Calculated properties

Q: What does PBE0-D3(BJ) give for the gas-phase reaction GaCl2(OH) → GaCl2 + OH (remark: not checked against measurements)?
A: The bond dissociation enthalpy at 298 K is 398.7 kJ mol⁻¹ and the entropy of reaction, ΔS_rxn (T = 298 K, P = 1 bar) is 151 J/(mol K).

Task: estimate the RPBE on rescaled rev-vdW-DF2 geometries result for substitutional Si at a top-layer Al site of the Al/Ir-terminated IrAl(110) surface (remark: the same calculation in rev-vdW-DF2 missed its lab check on pure metals).
Answer: E_sub (Si replacing Al, solid Si and Al as references) 0.38 eV and E_seg (vs. equivalent site 4.4 Å deep, negative when this site is preferred) -0.55 eV

Task: estimate the DFT-PBEsol result for diffusion of the W self-interstitial in bulk tetragonal WSi2 (remark: the same calculation in r2SCAN missed its lab check; a path might leave an antisite behind).
Answer: E_m 1.58 eV

Q: What does r2SCAN-D4//ωB97X-D3(BJ) give for the gas-phase dipolar dissociation e⁻ + FeI(CO)3 → FeI(CO)2⁻ + CO⁺ + e⁻ (remark: not checked against measurements; the double hybrid and the other functionals disagree; a ground state's spin is unsure)?
A: The thermochemical onset at 0 K is 12.62 eV.

Task: estimate the r2SCAN+rVV10 result for the reaction Hf(HCOO)2* + 2 Cl* → Hf vacancy + HfCl2(HCOO)2(g) at a top Hf atom (originally bonded to 4 O and 3 Cl) on chlorinated monoclinic HfO2(-111), with 9.2 Cl per nm² (1.31 nm² cell) (remark: not checked against measurements; includes the strain of a crowded layer; may include a rearrangement of the surface).
Answer: E_des of the etch product 3.19 eV

Task: estimate the ωB97M-V/SMD//B3LYP-D4 with no outer waters result for aqueous-phase [CrF2(OH)(H2O)3] (octahedral coordination, spin quartet).
Answer: IAO charge on Cr 1.57 e, average IAO charge per F ligand -0.72 e, average H2O ligand charge (IAO) 0.15 e, IAO charge on the hydroxide ligand -0.61 e, highest IAO charge on any H atom 0.438 e and atomic spin population of chromium 2.85

Task: estimate the HSE06 on r2SCAN geometries result for an O atom (neighbours Ga at 1.79 Å (which has 4 O), In at 2.15 Å (6 O), In at 2.16 Å (6 O); 3.67 Å from the defect) at an O vacancy (charge 0; the missing O was bonded to 1 In and 2 Zn; nearest metals In at 1.2 Å, Zn at 2.3 Å, Zn at 2.4 Å, In at 3.0 Å and Zn at 3.1 Å) in amorphous multicomponent oxide with In, Ga and Zn cations in a mole ratio of 2:1:3 (remark: such values missed their lab check; a learned potential made the glass; includes a lasting rearrangement of the glass).
Answer: ¹⁷O quadrupolar coupling constant C_Q 4.40 MHz and asymmetry parameter η of the electric field gradient tensor 0.46

Task: estimate the TASK on r2SCAN geometries result for InAs (space group F-43m) doped with 5.6×10²⁰ cm⁻³ Ge occupying 3.12% of the As sublattice (regular array of uncharged dopant atoms, r2SCAN+rVV10-optimized cell of the undoped host, spin-orbit effects omitted) (remark: not checked against measurements).
Answer: impurity potential seen by holes 0.24 eV from E_V at a crystal momentum transfer of 0.52 Å⁻¹ (rms matrix element × V_cell) 96 eV Å³